Calculated properties

[PET-OMat-S (machine-learned potential)] ScAuGe (space group F-43m): longitudinal wave speed c_L in a polycrystal = 4.226 km/s, transverse elastic wave velocity in the polycrystal = 2.063 km/s, θ_D from elastic constants = 251.1 K
[PBE] Ca2Be4AsP3 (space group Cm, #8): longitudinal wave speed c_L in a polycrystal = 7.318 km/s, transverse elastic wave velocity in the polycrystal = 4.426 km/s, θ_D from elastic constants = 572.7 K
[PET-OMat-S (machine-learned potential)] Sn3GeSi8 (space group P1, #1): longitudinal wave speed c_L in a polycrystal = 5.757 km/s, transverse elastic wave velocity in the polycrystal = 3.392 km/s, θ_D from elastic constants = 388.1 K
[Stillinger-Weber (force field)] Zn4SeS3 (space group P-43m, #215): longitudinal wave speed c_L in a polycrystal = 5.293 km/s, transverse elastic wave velocity in the polycrystal = 2.698 km/s, θ_D from elastic constants = 327.2 K
[MACE-MPA-0 (machine-learned potential)] Al2B2SbP3 (space group Fmm2, #42): longitudinal wave speed c_L in a polycrystal = 6.269 km/s, transverse elastic wave velocity in the polycrystal = 3.240 km/s, θ_D from elastic constants = 415.9 K
[MACE-MPA-0 (machine-learned potential)] Sn3Ge4SiC2 (space group Cm, #8): longitudinal wave speed c_L in a polycrystal = 4.454 km/s, transverse elastic wave velocity in the polycrystal = 2.264 km/s, θ_D from elastic constants = 274.3 K
[r²SCAN+rVV10] rock-salt YN (space group Fm-3m): longitudinal wave speed c_L in a polycrystal = 7.699 km/s, transverse elastic wave velocity in the polycrystal = 4.724 km/s, θ_D from elastic constants = 635.4 K
[GFN1-xTB (tight binding)] zinc-blende SiGe: longitudinal wave speed c_L in a polycrystal = 5.952 km/s, transverse elastic wave velocity in the polycrystal = 3.278 km/s, θ_D from elastic constants = 381.7 K
[PBE] 3C-AlN: longitudinal wave speed c_L in a polycrystal = 10.54 km/s, transverse elastic wave velocity in the polycrystal = 6.145 km/s, θ_D from elastic constants = 922.3 K; vs lab value: AlN (P63mc): longitudinal speed of sound 10.7 km/s (ceramic, density 3.23 g/cm3), Debye temperature 1150 K (298 K); AlN (wurtzite, P63mc): transverse speed of sound 6333 m/s, or 6.333 km/s
[PET-OMat-S (machine-learned potential)] Ga6Al5InAs3Sb9 (space group Cm, #8): longitudinal wave speed c_L in a polycrystal = 4.266 km/s, transverse elastic wave velocity in the polycrystal = 2.468 km/s, θ_D from elastic constants = 265.8 K
[Tersoff (force field)] diamond cubic Si (space group Fd-3m): longitudinal wave speed c_L in a polycrystal = 8.462 km/s, transverse elastic wave velocity in the polycrystal = 4.712 km/s, θ_D from elastic constants = 575.1 K; vs lab value: longitudinal speed of sound 8433 m/s (diamond structure), transverse speed of sound 5.35 km/s (298 K, isotropic average from elastic moduli), Debye temperature 645 K (single crystal, 280 K)
[MACE-MPA-0+D3(BJ) (machine-learned potential)] zinc-blende InP: longitudinal wave speed c_L in a polycrystal = 4.854 km/s, transverse elastic wave velocity in the polycrystal = 2.463 km/s, θ_D from elastic constants = 277.6 K; vs lab value: longitudinal speed of sound 5.13 km/s (zincblende, 300 K), transverse speed of sound 3.1 km/s, Debye temperature 321 K
[PBE] Zr4Co4BiSb3 (space group P-43m, #215): longitudinal wave speed c_L in a polycrystal = 5.212 km/s, transverse elastic wave velocity in the polycrystal = 2.956 km/s, θ_D from elastic constants = 365.6 K
[PET-MAD-S 1.6 (machine-learned potential)] In6AlGaP8 (space group P1, #1): longitudinal wave speed c_L in a polycrystal = 5.067 km/s, transverse elastic wave velocity in the polycrystal = 2.781 km/s, θ_D from elastic constants = 318.6 K
[LDA] Mg2Cd2ZnHgTe6 (space group C2, #5): longitudinal wave speed c_L in a polycrystal = 3.378 km/s, transverse elastic wave velocity in the polycrystal = 1.635 km/s, θ_D from elastic constants = 172.9 K
[r2SCAN] Sn5SiGe6 (space group P31m, #157): longitudinal wave speed c_L in a polycrystal = 4.526 km/s, transverse elastic wave velocity in the polycrystal = 2.692 km/s, θ_D from elastic constants = 294.6 K